DFT results

monoclinic Sn3Ge4Si5 [Cm], substitutional Sb on the Sn site (next to 2 Ge, 1 Si and 1 Sn), 1/6 substitution; r²SCAN; substitution energy E_sub: 0.58 eV
rhombohedral CuIrBa2 [R3m], substitutional Ag on the Cu site, 1/7 substitution; r2SCAN+SOC (remark: doubtful: it includes the strain energy of another functional's geometry); substitution energy E_sub: 0.19 eV
monoclinic Al3Y2Si2 [C2/m], substitutional Hf on the Y site, 1/8 substitution; r²SCAN; substitution energy E_sub: 0.67 eV
monoclinic MoTa4S3Se7 [Cm], substitutional Sb on the S site (site 1 of 3), 1/9 substitution; r2SCAN+D3(BJ); substitution energy E_sub: 2.74 eV
orthorhombic AlCu4Y2Ge3 [C222], substitutional Zn on the Ge site (5-fold site), 1/9 substitution; PET-MAD-S 1.6 (machine-learned potential); substitution energy E_sub: 0.98 eV
cubic Zr7Te [Fm-3m], substitutional P on the Te site, 1/4 substitution; r²SCAN; substitution energy E_sub: 0.22 eV
rhombohedral Al7La6 [R-3m], substitutional Gd on the La site (16-fold site), 1/12 substitution; r²SCAN; substitution energy E_sub: 0.17 eV
monoclinic Sn2Au3Sb2 [C2/m], substitutional Ag on the Au site (7-fold site), 1/12 substitution; GGA-PBEsol; substitution energy E_sub: 0.43 eV
scheelite zirconium germanate, substitutional Rh on the Zr site, 1/8 substitution; HSE (remark: doubtful: the cell isn't fully relaxed); substitution energy E_sub: 11.35 eV
rock salt zinc oxide, substitutional Ca on the Zn site, 1/27 substitution; r2SCAN+rVV10; substitution energy E_sub: -3.01 eV
Ta2AlC MAX phase [P63/mmc], Pb substituting for Al, 1 in 8; HSE; substitution energy E_sub: 1.88 eV
perovskite yttrium scandate, substitutional Re on the Sc site, 1/8 substitution; GGA-PBEsol; substitution energy E_sub: 7.59 eV
monoclinic In2Ag9Sr3 [C2/m], substitutional La on the Sr site (18-fold site), 1/6 substitution; r2SCAN+SOC (remark: doubtful: it includes the strain energy of another functional's geometry); substitution energy E_sub: 0.04 eV
tetragonal Al4AuPt3Y2 [P-4m2], substitutional Pd on the Pt site (4-fold site), 1/12 substitution; HSE; substitution energy E_sub: 0.33 eV
Ca6NiSb2 [P-62m], Sn substituting for Sb, 1 in 12; HSE; substitution energy E_sub: 1.23 eV
Si [P21/m], C substituting for Si (site 6 of 9), 1 in 36; LDA (remark: doubtful: it includes the strain energy of another functional's geometry); substitution energy E_sub: 1.68 eV